Crystal; Space group; System; Method; EA [eV]
Sc2MoO6 (scandium molybdenum oxide); P42/mnm; (110) surface plane, O termination above 2 O, from the bulk band edges; r2SCAN; 5.27